DFT results

| formula | system | theory | remark | energy of mixing from In2TeSe and Al2TeSe as such sheets [meV/atom] |
|---|---|---|---|---|
| Al5InSe3Te3 | isolated sheet | HSE06 | doubtful: it includes the strain energy of another functional's geometry | 7.543 |